First-principles data

Task: estimate the DFT (r2SCAN) result for SrPdAgSn2 [I-4m2].
Answer: N_4d(E_F) of Sr in states/(eV·Sr atom) 0.47, N_4d(E_F) of Pd in states/(eV·Pd atom) 0.31, N_4d(E_F) of Ag in states/(eV·Ag atom) 0.079, N_5s(E_F) of Sn in states/(eV·Sn atom) 0.052 and N_5p(E_F) of Sn in states/(eV·Sn atom) 0.54

Task: estimate the DFT (r2SCAN) result for monoclinic CaEu2Al2Ge4 [C2/m].
Answer: first-neighbor distance r(Al–Ge) 2.50 Å, first-neighbor distance r(Eu–Ge) 3.00 Å and first-neighbor distance r(Ca–Ge) 3.13 Å

Task: estimate the DFT (r2SCAN) result for Sr2ZrPd3Sb4 [P-4m2].
Answer: real part of the dielectric constant at a wavelength of 633 nm 5.3 and imaginary relative permittivity (2nk) at 633 nm 11

Task: estimate the r2SCAN+rVV10 result for TlAm2I6 [P-31m].
Answer: magnetic polarization J 0.37 T and spin polarization at the Fermi level 100 %

Q: What does r2SCAN + spin-orbit coupling give for AgBi3S5 [C2/m]?
A: The spin-splitting energy ΔE (VB) is 0.00 meV, the coefficient α of the SOC-induced valence-band spin splitting is 0.00 eV Å, the spin splitting of the conduction band is 0.00 meV and the CB spin-splitting coefficient α is 0.00 eV Å.

Task: estimate the DFT (r2SCAN) result for Rh2IrAl8 [Cm].
Answer: DOS at E_F with SOC 0.31 per eV per atom and cohesive energy with SOC 4.80 eV per atom

Task: estimate the DFT (r2SCAN) result for MgZr [P4/nmm].
Answer: reflectance (λ = 450 nm) 61 %, reflectance (λ = 550 nm) 64 %, reflectance (λ = 633 nm) 62 % and reflectance (λ = 650 nm) 62 %

Q: What does r2SCAN+rVV10 give for monoclinic K2NpSnSe4 [P2/m]?
A: The mean atomic volume is 29.7 Å³ per atom.